Calculated properties

disordered RuO2 layer on Ru(0001), with 3.8 OH per nm² (a model of ruthenium's native oxide) versus amorphous SiO2 with 4.1 OH per nm², initial uptake of MoCl5 with no inhibitor, p_precursor = 10 Pa
functional: transition-state theory on r2SCAN+rVV10 (no better than guessing on published processes)
remark: this method missed its lab check on sticking probabilities; first steps on ideal surfaces, not a film's selectivity; one patch of a glass that a learned potential made; the limits are for a further step that takes 1 s or no time; the slab has a lower form; this approach missed its lab check on selectivity; uptake on SiO2 may be too low; uptake on oxidised Ru may be too high
lower limit of log10(uptake rate on oxidized Ru / uptake rate on SiO2) at 550 °C: 0.1
upper limit of log10 of the uptake rate on oxidized Ru over that on SiO2 at 550 °C: 2.2